* gallium(III) arsenide, Cr replacing Ga, charge -1, spin 2, about Cs symmetry, nucleus: Cr with 4 As at 2.48 to 2.51 Å, part of the defect and with the most spin: DD-PBE0 on HSE06 geometries (remark: not checked against measurements; rough, as it's sensitive to the k-mesh) chromium-53 nuclear quadrupole coupling constant (NQCC) 16.5 MHz
* hexagonal lanthanum(III) oxide, Cr replacing La, charge -1, spin 2, about C1 symmetry, nucleus: Cr with 4 O at 2.00 to 2.11 Å, part of the defect and with the most spin: HSE (remark: not checked against measurements) chromium-53 nuclear quadrupole coupling constant (NQCC) -19.0 MHz, quadrupolar asymmetry parameter ηQ 0.85
* anatase titania (I4₁/amd, tetragonal), Cr replacing Ti, charge -1, spin 3/2, about D2d symmetry, nucleus: Cr with 6 O at 1.97 to 1.98 Å, part of the defect and with the most spin: DD-PBE0 on HSE06 geometries (remark: not checked against measurements) chromium-53 nuclear quadrupole coupling constant (NQCC) 3.45 MHz
* argutite (germanium oxide), Cr replacing Ge, charge +1, spin 1/2, about D2h symmetry, nucleus: Cr with 6 O at 1.84 to 1.88 Å, part of the defect and with the most spin: PBEsol on HSE06 geometries (remark: not checked against measurements) chromium-53 nuclear quadrupole coupling constant (NQCC) -34.2 MHz
* 3C-SiC (F-43m), Cr on Si's site, 3C polytype, charge 0, spin 1, about Td symmetry, nucleus: Cr with 4 C at 1.95 Å, part of the defect and with the most spin: DD-PBE0 on HSE06 geometries (remark: not checked against measurements) chromium-53 nuclear quadrupole coupling constant (NQCC) 0.00 MHz